Formula, Space group, System, observed, Method, Remark, Electron band mass [m_0]
collinsite (Ca2H4MgO10P2), -, -, -, DFT (PBEsol), -, 0.47
copper indium aluminum oxide Cu4In3AlO8, P2/m, at 2 GPa, -, SCAN, -, 0.52
GeHfO8SiZr, I-4m2, +1.2% (001) biaxial strain, -, DFT (PBE), -, 1.84
Ga3InSe3Te, P3m1, -1.6% (0001) biaxial strain, -, PBEsol+D3(BJ), -, 0.10
NaLi2CuTiSe4, P-42m, -, -, DFT (r2SCAN), -, 1.25
lutetium scandium aluminum nitride LuScAlN3, Imm2, -, -, DFT (PBE), doubtful, 0.26
Ge2S3Sn, Cm, -, -, DFT (r2SCAN), -, 0.54
Hf2ZrSi3N8, P1, -, -, DFT (PBEsol), -, 1.05
KS2Sb, C2/c, +1.12% [001]/[010] shear strain, -, DFT (r2SCAN), -, 0.49
hafnium titanium oxide HfTi3O8, Cmmm, -1.5% (010) biaxial strain, -, DFT (PBEsol), doubtful, 0.96
zirconium titanium oxide Zr3TiO8, I-42m, +1.5% (001) biaxial strain, -, DFT (r2SCAN), doubtful, 2.59
zirconium hafnium oxide Zr3HfO8, P-4m2, -, -, DFT (PBE), -, 0.84
GeS8Sn3, -, "sheet, uniaxial strain of +3% parallel to the shortest primitive vector", -, PBEsol+D3(BJ), -, 0.40
lead magnesium sulfide PbMgS2, P3m1, -, -, mBJ, -, 0.64
scandium gallium aluminum nitride ScGa2AlN4, P-42m, -, -, DFT (PBEsol), -, 0.27
zinc-blende GaP, F-43m, +2.4% biaxial strain in the (001) plane, "unstrained GaP (zincblende, F-43m): electron mass = 0.35 m_e (X minimum)", GLLB-SC, -, 0.32